Formula	Symmetry	Theory	Result
PdCoSi2	P21/m	PBE	avg. NN distance at the Co site (6 neighbors) 2.341 Å
InB3N4	Pmm2	PBE+D3(BJ)	atomic volume 11 A^3/atom